With r2SCAN meta-GGA, we obtain for the recoil ejection of F from the surface of fluorinated α-Al2O3(1-102), with 8.2 terminal F and 8.2 bridging F per nm² (F bonded to 1 surface Al atom and 0.01 Å lower than the highest atom, initial velocity along the outward normal, 1.22 nm² supercell, T = 0 K) a pre-kick F-Al surface-attachment bond length of 1.63 Å, a Bader partial charge on the recoil fluorine atom before it is kicked of -0.81 e and a pre-recoil average Bader net charge of the aluminum atoms bonded to it of 2.52 e.